Computed values

Formula; Space group; System; Method; Remark; Work function φ [eV]
tetragonal Nb2IrSi2; P4/mbm, #127; (100) facet, 9.2 Å slab; r2SCAN; -; 4.30
Hf2PtS3Se3; -; substitutional P impurity at the Se site (site 1 of 3) in a sheet, 1 out of 9; MS1; doubtful; 5.90
tetragonal MgSc2Co; P4/mmm, #123; (110) facet, 8.8 Å slab; LDA; -; 3.71
hexagonal Hf3IrAl3Si2; P-62m, #189; (10-10) facet, 22.7 Å slab; optB88-vdW; -; 3.85
tetragonal CaMnAsH; P4/nmm, #129; (100) facet, 5.7 Å slab; r2SCAN; doubtful; 3.18
tetragonal SrRuAgP; P4/nmm, #129; (100) facet, 6.0 Å slab; mBEEF; -; 3.78
monoclinic Ti4CuSi4; C2/m, #12; (010) facet, 7.2 Å slab; LDA; -; 4.06
RuCoNi; C2/m; (100) surface, 15.7 Å film; HSE06; doubtful; 3.82